r²SCAN run on ruthenium in P63/mmc, pure shear stress on the (11-22) plane in the [-1-123] direction (remark: this method missed its lab check; in r2SCAN an instability sets in before the peak) finished: ideal shear strength τ_max (first peak of true stress vs. strain) = 24.8 GPa, normalized ideal shear strength τ_max/G = 0.113